Simulation summary

| formula | case | method | remark | increase in resistance-area product over the clean boundary [fΩ m²] | AR [fΩ m²] | R̄ [%] | Landauer–Büttiker conductance per unit area [×10¹⁵ S/m²] |
|---|---|---|---|---|---|---|---|
| B at the Σ = 5 (310)[001] symmetric tilt grain boundary in bcc Mo | interstitial solute, areal density 1.27 nm⁻² | PBEsol + Landauer transport | the same calculation in r2SCAN missed its lab check on pure metals' clean boundaries | 0.038 | 0.674 | 46.0 | 0.6829 |